[r2SCAN+rVV10] Cs3As2I9 (P-3m1, trigonal): mass per unit volume = 4.83 g/cm^3, energy above the convex hull of competing phases = 8 meV/atom, cohesive energy per atom = 2.47 eV per atom
[our DFT code (r2SCAN)] aluminum-doped 4H-SiC with a doping concentration of 10^17.5 cm⁻³, grown at 1950 °C, an anion share of 0.5 and a hydrogen pressure of 10^−1 bar (remark: hydrogen from H2 or its compound with the anion, whichever gives it the lower chemical potential): log10 of the hole concentration in cm⁻³ = 17.09, log₁₀ of the concentration of compensating charges in cm⁻³ = 13.42, supersaturation expressed as a chemical potential difference = -1.90 eV
[r2SCAN+rVV10] PtGe2(110) (Pnnm, orthorhombic): γ_surf = 1.24 J m⁻²
[r2SCAN] TlTiSbO6 (P312): total magnetic moment per atom = 0.00 Bohr magnetons per atom
[r2SCAN+rVV10] PdTaNbS6 (Cm): mass per unit volume = 5.42 g/cm^3, energy above the convex hull of competing phases = 0 meV/atom, cohesive energy per atom = 5.20 eV per atom, total DOS at the Fermi energy = 0.12 per eV per atom
[DD-r2SCANH with spin-orbit coupling] CsSrH3 (Pm-3m, cubic): E_g^dir − E_g (DD-r2SCANH) = 0.00 eV
[r2SCAN+rVV10] RaBeSe2 (C2/c, monoclinic): energy above the convex hull of competing phases = 32 meV/atom
[HSE06 with charged-cell correction] Nb-doped WS2 (10^20.5 cm⁻³) grown at 1100 °C with an anion share of 0.88: acceptor level E_A = 0.177 eV
[our DFT code (PBEsol)] GaN: the GaN(10−10) surface with 1 Ga and 4 H added, structure 94a576: energy change from the start = -2.49 eV
[r2SCAN] LuSc4N5 (R-3m, rhombohedral): B_0 = 207 GPa
[DD-r2SCANH with spin-orbit coupling] BaP3 (C2/m, monoclinic): E_g^dir − E_g (DD-r2SCANH) = 0.11 eV
[vdW-DF3-opt2] Bi2InS4Cl(10-1) (C2/m, monoclinic): γ_surf = 0.29 J m⁻²
[our DFT code (r2SCAN)] GaSb, doped with 10^18.95 cm⁻³ Mg, grown at 600 °C with anion share 0.5 (remark: an upper limit): log₁₀ of the concentration of compensating charges in cm⁻³ = 12
[r2SCAN] Ru2Os2B3 (R3m, rhombohedral): mass per unit volume = 13.61 g/cm^3, energy above the convex hull of competing phases = 52 meV/atom, cohesive energy per atom = 7.00 eV per atom, total DOS at the Fermi energy = 0.40 per eV per atom
[VASP (PBEsol with hybrid band edges)] InSe grown in a hydrogen ambient (10^0 bar, 650 °C, anion share 0.77) with Cd at a doping level of 10^17.68 cm⁻³: log10 of the hole concentration in cm⁻³ = 1.023, log₁₀ of the concentration of compensating charges in cm⁻³ = 17.93, log10 of the solid solubility limit in atoms/cm³ = 18.45, supersaturation expressed as a chemical potential difference = -0.234 eV
[r2SCAN+rVV10] HfSeS (I4/m): volume per atom = 26.6 A^3/atom
[HSE06] HfNI (R-3m): calculated minimum direct band gap = 2.99 eV
[HSE06] Mg2GeSe4 (I-4, tetragonal): calculated electronic band gap = 2.61 eV [expt.: Mg2GeSe4 (orthorhombic, Pnma): band gap = 2.02 eV (single crystal)]
[r2SCAN] Tm6Cu16Al7 (Fm-3m, cubic): volume per atom = 15.4 A^3/atom
[r2SCAN+rVV10] LaP2(010) (P21/c, monoclinic): γ_surf = 0.96 J m⁻²
[PBEsol] BaNiSi (Pnma, orthorhombic), compare: structure: PBEsol band gap = 0.00 eV
[PBE] dimer-reconstructed surface with H–Si–Si(O)–Br units, strained by +1 percent: sum of the strain and steric energies = 0.92 eV per dimer, ionisation energy = 5.26 eV
[r2SCAN] half-Heusler MgPtSb(110): work function = 4.41 eV
[r2SCAN+rVV10] BaCS3 (Pna21, orthorhombic): total magnetic moment per atom = 0.00 Bohr magnetons per atom
[r2SCAN+rVV10] AcAgTe2 (P-421m, tetragonal): calculated electronic band gap = 1.41 eV
[r2SCAN] RbPd2P2 (Cmmm, orthorhombic): formation energy per atom = -0.49 eV per atom
[r2SCAN+rVV10] KLaSbH (P4/nmm, tetragonal): formation energy per atom = -0.80 eV per atom
[r2SCAN+rVV10] TlCl(110) (Pm-3m, cubic): ionisation potential from a semi-local functional = 5.69 eV, electron affinity χ from a semilocal functional = 3.32 eV
[r2SCAN+rVV10] CaPb(BO3)2 (R-3): volume per atom = 11.5 A^3/atom
[r2SCAN+D4] trigonal SbI3: mass per unit volume = 4.94 g/cm^3, energy above the convex hull of competing phases = -119 meV/atom [expt.: density = 4.92 g/cm³ (290 K)]
[VASP (PBE, full mesh)] Se–Ga complex in the 15 µm Si layer doped at 1×10¹⁴ cm⁻³: depth of the last level below the conduction band edge = 0.363 eV, base-10 logarithm of the dark current density = -17.6 A/cm²
[HSE06] Zn3Be2Te4Se (C2, monoclinic): volume per atom = 24.9 A^3/atom